Computed values

When a surface S atom (bonded to H and Zn; accepting an H bond from O, donating an H bond to S; 0.1 Å above the adsorbate-free surface's top heavy atom) beside reacted O3 (split into HO2 (with H from the slab, on S) and HOS (with SH from the slab, on Zn)) on zinc-blende ZnS(110) with one H2S per top-layer Zn, one third dissociated to SH + H (coverage 0.82 per nm²) is calculated with HSE06 ΔSCF on r²SCAN+rVV10 geometries (remark: its lab check passed, but had no case like this; the surface is metastable, as it has a lower form; other products may be lower), the S 2p3/2 binding energy (referenced to the vacuum level of the adsorbate-free surface, calibrated to one measured line) is 166.38 eV and the S 2p3/2 core-level shift with respect to the substrate line is 0.02 eV.